Calculations on BiNa₆P in #164 (2:2 superlattice) with PBEsol yield a density of 2.929 g/cm³, a mean distance to the nearest neighbour of 2.969 Å, a lattice constant a of 5.187 Å, a lattice constant c of 18.39 Å, a mean distance from Bi to its 11 nearest neighbours of 3.262 Å and a mean distance from P to its 11 nearest neighbours of 3.162 Å.